With HSE06+D3, we obtain for C6H6Se4 (P21) (at 1 GPa) a d_max from H to its first coordination shell of 1.097 angstrom and a volumetric strain of -9.078 %.

With r2SCAN+D3(BJ), we obtain for C4H10Br2CuN10 (P-1, no. 2) a d_max from H to its first coordination shell of 1.089 angstrom.

With HSE06+D3, we obtain for C5H10N10O2 (P-1, no. 2) (at 0.5 GPa) a d_max from H to its first coordination shell of 1.092 angstrom and a volumetric strain of -3.976 %.

With HSE06+D3, we obtain for C3H3BrO2 (Cmc21, no. 36) (at 1 GPa) a d_max from H to its first coordination shell of 1.099 angstrom and a volumetric strain of -6.763 %.

With r2SCAN+D3(BJ), we obtain for C12H6N2O2S2 (P21/c) (at 6 GPa) a d_max from H to its first coordination shell of 1.077 angstrom and a volumetric strain of -18.85 %.

Calculations on C2H5Cl (P21/c, no. 14) (at 3 GPa) with r2SCAN+D3(BJ) yield a d_max from H to its first coordination shell of 1.088 angstrom and a volumetric strain of -17.16 %.

Calculations on C30H20 (P-1) (at 1 GPa) with HSE06+D3 yield a d_max from H to its first coordination shell of 1.084 angstrom and a volumetric strain of -7.394 %.

Calculations on C18H8N4O2 (P21/c) (at 2 GPa) with r2SCAN+D3(BJ) yield a d_max from H to its first coordination shell of 1.082 angstrom and a volumetric strain of -8.940 %.